ordered Ge0.5Sn0.5Te (No. 123) was studied in HSEsol, where its computed electronic band gap equals 0.00 eV.
Ni6ZnIn (No. 187) was studied in PBEsol+DMFT, where its largest persistent d-electron local moment in the paramagnet equals 0.215 μB, its highest instantaneous on-site magnetic moment of the d electrons equals 1.000 μB and its mass enhancement m*/m equals 1.959.
As measured, unstrained Fe (γ (fcc), Fm-3m) has an ordered moment of 0.7 μB (for Fe, approximate, metastable γ-Fe at low temperature). Within DFT-PBEsol, Fe (iron) (No. 225) ([111] axis strained uniaxially by +1.5%) (remark: doubtful) is found to have a highest spin magnetic moment among all atomic sites of 0.439 μB and a ΔE vs. the undeformed cell of 3.899 meV atom⁻¹.
Within SG4, Hf5Zr3Pt2Cu2 (Cm) is found to have an electronic density of states near the Fermi level (within about 0.4 eV) of 0.687 states/eV per atom.
RaSrCaFeS6 (No. 216) was studied in DFT-PBEsol, where its frequency of the lowest Γ-point optical mode (negative values denote imaginary frequencies) equals -68.18 cm⁻¹.
FeIr4Ni2Pd (No. 6) was studied in DFT-r2SCAN, where its mean distance between the iridium site and the 12 closest atoms equals 2.668 angstrom.
Within PBEsol+DMFT, Mn2MoN (No. 160) (+2% (11-20) biaxial strain, out-of-plane dimension fixed) is found to have a largest persistent d-electron local moment in the paramagnet of 1.594 μB, a highest instantaneous on-site magnetic moment of the d electrons of 2.546 μB and a mass enhancement m*/m of 2.581.
Li14MnCuO9 (P3) (+3% biaxial strain in the (0001) plane) was studied in SevenNet-0 (machine-learned potential), where its cell volume per atom equals 9.9 A^3/atom.